Calculated properties

compound; symmetry; system; method; remark; result
AlGaSe3; Cc, monoclinic; -; r²SCAN; -; bulk modulus 33 GPa
ZnLu2Sb; Amm2, orthorhombic; -; PBEsol; -; bulk modulus 78 GPa
WMoRuNi; Pmmm; -; r²SCAN; -; "e-ph coupling constant 0.507; electron mean free path at 300 K 7.212 nm"
RbCl2; I4/mmm, tetragonal; -; r²SCAN; without LO-TO splitting; highest phonon wavenumber at q = 0 (without LO–TO splitting) 356 cm^-1
Au4Rh3Pt2; Fmm2, orthorhombic; -; r²SCAN; doubtful; mean density of states in a window of roughly ±0.4 eV centred on EF 0.984 states/eV per atom
Sn5GeSi4C2; Cm, monoclinic; under biaxial strain of +2% in the (001) plane, other dimensions fixed; r²SCAN; -; "energy relative to the unstrained structure 10.59 meV atom⁻¹; average in-plane stress (σxx + σyy)/2 (tensile > 0) 3.699 GPa"
Pb2GeTe2F2; P-4m2, tetragonal; -; BLYP; -; formation energy per atom -1.2 eV/atom
RbLiCdO2; C2/m; +3% biaxial strain in the (001) plane, other dimensions held; r2SCANh; -; calculated Eg 2.3 eV